r2SCAN+rVV10//rev-vdW-DF2 gives Ru(Me-amd)2(CO)2 adsorbed on Ru(0001) precovered with 12.6 Si per nm² (1.59 nm² cell, Me-amd: N,N'-dimethylacetamidinate) (remark: the same calculation in rev-vdW-DF2 missed its lab check on clean surfaces; the surface itself rearranges; an adsorbed state may be short-lived; the layer has a lower arrangement that the search missed; the search may have missed a lower arrangement of the layer; the clean surface was searched harder than the layer; it binds differently on the clean surface) a change in adsorption energy relative to the clean surface (positive = weaker binding) of 4.52 eV.
r2SCAN+rVV10//rev-vdW-DF2 predicts that Mo((CH3)3CN)2(N(CH3)2)2 adsorbed on Mo(321) precovered with 9.0 NH per nm² (A = 1.67 nm²) (remark: the same calculation in rev-vdW-DF2 missed its lab check on clean surfaces; the layer rearranges into a higher form than its reference, and a lower one may exist; it may split as it lands; an adsorbed state may be short-lived; the search may have missed a lower arrangement of the layer) has a change in adsorption energy relative to the clean surface (positive = weaker binding) of 2.81 eV.
optB88-vdW//rev-vdW-DF2 gives (CH3)2NNH2 adsorbed on the MeCp-precovered Rh(111) surface (1.9 MeCp/nm²) (A = 1.57 nm²) (remark: the same calculation in rev-vdW-DF2 missed its lab check on clean surfaces; the clean surface's cell may differ in width) a change in adsorption energy relative to the clean surface (positive = weaker binding) of 0.36 eV.
optB88-vdW//rev-vdW-DF2 gives IrCl(CO)3 on Ir(111) with 5.8 preadsorbed NH per nm² (A = 1.03 nm²) (remark: the same calculation in rev-vdW-DF2 missed its lab check on clean surfaces; a bond is so stretched that an adsorbate may be little more than its pieces; the layer rearranges into a higher form than its reference, and a lower one may exist; it may split as it lands) a change in adsorption energy relative to the clean surface (positive = weaker binding) of 0.46 eV.